formula	case	theory	remark	surface energy (mean of both faces) [J/m²]	energy relative to the bulk monoclinic (P21/c) phase [meV per cation]	energy of the crystal that it was cut from relative to the bulk monoclinic (P21/c) phase [meV per cation]
a free-standing (001) film of 6 cation layers cut from tetragonal (P42/nmc) HfO2	indexed on a 3.6 × 3.6 × 5.2 Å cell, bare	one-shot HSE06 on r2SCAN+rVV10 orbitals and geometries	not checked against measurements	1.33	507.9	155.5